r²SCAN+rVV10 gives the reaction Mg(C2H5)2* → Mg vacancy + Mg(C2H5)2(g) at a top Mg atom (originally bonded to 5 Cl) on MgCl₂(101̄4) surface (cell area 1.56 nm²) (remark: not checked against measurements) an E_des of the etch product of 2.52 eV.

r²SCAN+rVV10 gives the reaction Si-O + NH3 → Si-NH2 + H-O of one molecule with one Si-O bond in amorphous Si₂₈B₆P₄O₇₅ (BPSG, 3 B : 2 P : 14 Si) (in the product state after cleavage of one typical Si–O bond (length 1.64 Å, Si–O–Si angle 128°, Si center bound to 4 O, departing O to 2 Si)) (remark: the glass is a bond-switching model) a Bader effective charge of the Si being attacked of 3.23 e, a Bader charge of the leaving oxygen of -1.47 e, a partial charge (Bader) on the molecule's N of -1.68 e and a net atomic charge of the transferred H from Bader analysis of 0.66 e.

optB88-vdW//rev-vdW-DF2 gives the reaction Ru(C2H5)Cp(CO)2* + O* → Ru(cyclo[CCHCHCHCH])(C2H5)(CO)2* + OH* on Ru(0001) precovered with 5.0 O per nm² (A = 1.59 nm²) (remark: the same calculation in rev-vdW-DF2 missed its lab check on clean surfaces' barriers; the clean surface's cell may differ in width) a coverage-induced shift of the transition-state energy from its clean-surface value, both relative to the gas phase of 0.89 eV.

rev-vdW-DF2 predicts that the decomposition of adsorbed C₂H₅ to adsorbed C₂H₄ and adsorbed H on the silicon-terminated (101̄1) face of hexagonal MoSi₂ (remark: the surface itself rearranges) has a transition-state C–H bond length for the bond being broken of 1.71 Å, a magnitude of the imaginary frequency at the transition state in the rigid-slab approximation of 845 cm^-1, a net Bader charge of the adsorbate at the transition state of -1.01 e and a zero-point energy correction to the forward activation energy of -0.17 eV.